Computed values

According to r2SCAN, Nb6PtGa (space group Pm-3) has a ρ_calc of 9.891 g/cm³, a mean nearest-neighbour (NN) spacing of 2.634 Å, a lattice parameter along the a axis of 5.168 Å and an avg. NN distance at the Nb site (14 neighbors) of 3.003 Å.
According to HSE06, SrCaSc₂N₂O₂ (space group #6) has a conduction-band effective mass of 0.47 m0.
According to PET-OMAD-S (machine-learned potential), TiSiO4 (space group Cmmm) (remark: without LO-TO splitting) has a highest phonon wavenumber at q = 0 (without LO–TO splitting) of 840 cm^-1.
According to r2SCAN, Pb₃MgSe₂Te₂ (space group #160) has an average volume per atom of 29.9 Å³/atom.
At the PET-OMAD-S (machine-learned potential) level, Mg4ZnSn (space group P4/mmm) shows a formation energy from the elements of -0.05 eV/atom.
According to PBEsol, In₂AlP₃ (space group #164) ((0001) plane strained biaxially by -1%) has a product of resistivity and electron mean free path along the c direction of 11.49 10⁻¹⁶ Ω m², a strain energy per atom of 1.421 meV/atom and an average in-plane normal stress (+ tensile, − compressive) of -1.356 GPa.
At the PBEsol level, Ti4PtZn (space group Cmmm) (on the lattice of Hf4PtZn) (remark: without LO-TO splitting) shows a highest phonon wavenumber at q = 0 (without LO–TO splitting) of 211 cm^-1.
According to PET-OMat-S (machine-learned potential), TaPtIn (space group #216) (remark: without LO-TO splitting) has a highest phonon wavenumber at q = 0 (without LO–TO splitting) of 180 cm^-1.
At the LDA level, Cs₄Mg₂Pb₂As₃P (space group #42) shows an electronic density of states near the Fermi level (within about 0.4 eV) of 0.201 states/eV per atom.
According to PBEsol0, InMnGaF₆ (space group #149) ((0001) plane strained biaxially by -1.5%) has a magnetization M of 0.56 Bohr magnetons per atom.
According to LDA, Bi₂OSe₂ (space group #36) has a directional harmonic mean hole mass ⟨1/mh*⟩⁻¹ of 0.588 m0.
According to PET-OMAD-S (machine-learned potential), GaSc₄InN₆ (space group #156) has a bulk modulus of 192 GPa.
At the r2SCAN+rVV10 level, CuAgZnSiSTe₃ (space group #1) shows a calculated minimum direct band gap of 0.600 eV.
According to r2SCAN+rVV10, YIn₂GaN₄ (space group #25) has a conduction-band effective mass of 0.16 m0.
According to r2SCAN+rVV10, NiTe (space group R-3m) has a ρ_calc of 7.825 g/cm³, a mean nearest-neighbour (NN) spacing of 2.462 Å, a lattice parameter along the a axis of 3.795 Å, a lattice parameter c of 19.01 Å and an avg. NN distance at the Ni site (6 neighbors) of 2.462 Å. Experiment gives NiTe (NiAs type, P63/mmc) a density of 8.08 g/cm³ (powder, pycnometry).
According to PBEsol, CaAsH (space group #11) (cell parameters taken from SrAsH) (remark: without LO-TO splitting) has a highest phonon wavenumber at q = 0 (without LO–TO splitting) of 1875 cm^-1.
At the r2SCAN level, ZrTaSi (space group #129) shows an electronic density of states near the Fermi level (within about 0.4 eV) of 0.435 states/eV per atom and an ω_max(Γ) of the simulation cell of 355.3 cm^-1.
According to PET-OMAD-S (machine-learned potential), WPt3Cu2 (space group P4/mmm) has a lowest zone-center optical phonon frequency (negative if imaginary) of 61.45 cm^-1.
According to MACE-MPA-0 (machine-learned potential), Mg₃Nb₂O₈ (space group #12) has an average volume per atom of 12.4 Å³/atom.
At the PBEsol level, InGaBAs₃ (space group #44) shows a formation energy from the elements of 0.04 eV/atom.
At the PBEsol level, LuCu2 (space group Fd-3m) shows a lowest zone-center optical phonon frequency (negative if imaginary) of 100.9 cm^-1.
At the PET-MAD-S 1.6+D3(BJ) (machine-learned potential) level, ScZn₃AlO₆ (space group #160) shows an elastic constant C44 of 45.07 GPa, a ν (Hill average) of 0.349, a polycrystalline longitudinal sound velocity of 7.105 km/s, a speed of sound (shear waves, polycrystal) of 3.424 km/s and a Debye temperature derived from elastic moduli of 514.3 K.
According to PBEsol, NbC (space group #63) (cell parameters taken from NbB) has an electronic density of states near the Fermi level (within about 0.2 eV) of 0.559 states/eV per atom and a Fermi-surface average of vF of 5.720 10⁵ m/s.
According to HSE06, MoGeO₂ (space group #12) (remark: without LO-TO splitting) has a highest phonon wavenumber at q = 0 (without LO–TO splitting) of 609 cm^-1.